r2SCAN+rVV10 with HSE06 band edges run on Ni3B (011) [Pnma]/RbTmO2 (10-14) [R-3m] (remark: this method failed a lab check: a barrier's change between two metals on one substrate; 4f levels left out) finished: electron Schottky barrier = 1.88 eV, hole Schottky barrier = 3.24 eV
r2SCAN with HSE06 band edges run on V5Si3/Si (110) Schottky contact, with segregated H (remark: this method failed its lab check) finished: electron Schottky barrier = 0.48 eV, hole Schottky barrier = 0.64 eV
r2SCAN+rVV10 with HSE06 band edges run on Fe (100) [Im-3m]/SiS2 (010) [Ibam] (remark: this method failed a lab check: a barrier's change between two metals on one substrate) finished: electron Schottky barrier = 2.31 eV, hole Schottky barrier = 1.57 eV
r2SCAN+rVV10 with HSE06 band edges run on Zr (0001) [P6_3/mmc]/CaP (10-10) [P-62m] (remark: this method failed a lab check: a barrier's change between two metals on one substrate) finished: electron Schottky barrier = 0.15 eV, hole Schottky barrier = 0.87 eV
r2SCAN+rVV10 with HSE06 band edges run on Pm-3m FeCo(110) on Pmc21 ScAlN2(110) [wurtzite (10-10)] (remark: this method failed a lab check: a barrier's change between two metals on one substrate) finished: electron Schottky barrier = 1.86 eV, hole Schottky barrier = 2.35 eV
r2SCAN with HSE06 band edges run on ZrAs/6H-SiC (0001) Schottky contact (remark: this method failed its lab check) finished: electron Schottky barrier = 1.04 eV, hole Schottky barrier = 1.87 eV
r2SCAN with HSE06 band edges run on V3Ge/Ge (110) Schottky contact finished: electron Schottky barrier = 0.56 eV, hole Schottky barrier = 0.09 eV
r2SCAN+rVV10 with HSE06 band edges run on P-62m Pd2Si(11-21) on P42/mnm SnO2(101) (remark: this method failed a lab check: a barrier's change between two metals on one substrate) finished: electron Schottky barrier = 0.03 eV, hole Schottky barrier = 2.82 eV
r2SCAN with hybrid band edges run on Si–Hf0.9Zr0.1O1.71N0.19 interface (remark: a learned potential made the glass; this method failed its lab check) finished: conduction-edge offset (barrier for electrons) = 1.39 eV, valence-edge offset (barrier for holes) = 2.634 eV
r2SCAN+rVV10 with HSE06 band edges run on WB2 (10-12) [P6_3/mmc]/ScVO4 (110) [I4_1/amd] (remark: this method failed a lab check: a barrier's change between two metals on one substrate) finished: electron Schottky barrier = 0.38 eV, hole Schottky barrier = 3.76 eV
r2SCAN+rVV10 with HSE06 band edges run on Ta (110) [Im-3m]/SiGe (110) [F-43m] (remark: this method failed a lab check: a barrier's change between two metals on one substrate) finished: electron Schottky barrier = 0.66 eV, hole Schottky barrier = 0.35 eV
r2SCAN+rVV10 with HSE06 band edges run on NbGa3 (001) [I4/mmm]/FeS2 (100) [Pa-3] (remark: this method failed a lab check: a barrier's change between two metals on one substrate) finished: electron Schottky barrier = 0.66 eV, hole Schottky barrier = 1.58 eV
r2SCAN with HSE06 band edges run on Fe2P/3C-SiC (001) Schottky contact (remark: this method failed its lab check) finished: electron Schottky barrier = 0.47 eV, hole Schottky barrier = 1.75 eV
r2SCAN+rVV10 with HSE06 band edges run on P63/mmc NbSe2(0001) on I-42d CuBSe2(110) (remark: this method failed a lab check: a barrier's change between two metals on one substrate) finished: electron Schottky barrier = 1.96 eV, hole Schottky barrier = 0.38 eV
r2SCAN with HSE06 band edges run on In/O-terminated diamond (111) Schottky contact (remark: this method failed its lab check) finished: electron Schottky barrier = 4.15 eV, hole Schottky barrier = 1.14 eV
r2SCAN+rVV10 with HSE06 band edges run on WO3 (−101)–Ir (001) interface finished: electron Schottky barrier = 0.06 eV